Calculated properties

OFR2 run on WFe3Ni4 (I4/mmm) finished: calculated E_gap = 0.00 eV
PBEsol run on ordered Ta₁.₅Nb₀.₅O₅ (P1), uniaxial strain ∥ [100]: -1.5% finished: V/N = 11.9 Å³/atom
WC run on BaSrCa₄P₂Bi₂ (I4mm) (remark: doubtful: it includes the strain energy of another functional's geometry) finished: enthalpy of formation = -0.99 eV atom⁻¹
PBEsol run on In4BAs3Sb2 (R3m), +1.5% biaxial strain in the (11-20) plane finished: V/N = 27.9 Å³/atom